Computed values

crystal	case	functional	remark	result
polar o-phase (Pca21) ZrO2 (001) film with 3 layers of metal ions and vacuum on both sides	bulk P ∥ c, clean slab	r²SCAN+rVV10	not checked against measurements; it may have no barrier to the lower form; only metastable	mean d(M–O_2c) at the P⁻ surface 1.96 Å; average partial charge (Bader) of O with cation coordination number 2 at the negative polar surface -1.18 e; mean d(M–O_3c) at the P⁻ surface 2.20 Å; average partial charge (Bader) of O with cation coordination number 3 at the negative polar surface -1.34 e
(110)-cut slab of alpha-PbO2-type GeO2 (Pbcn) with 8 cationic layers and vacuum on both sides	orientation given in the axes of a 4.3 × 5.3 × 4.8 Å cell, both faces clean	r²SCAN+rVV10	not checked against measurements	mean d(M–O_2c) at the surface 1.81 Å; average Bader charge of 2-fold coordinated surface O -1.20 e; mean d(M–O_3c) at the surface 1.89 Å; average Bader charge of 3-fold coordinated surface O -1.27 e